First-principles data

MS-B86bl predicts that Cl₂CsFHg (space group P2₁/m) has an average electron effective mass of 0.64 m_0.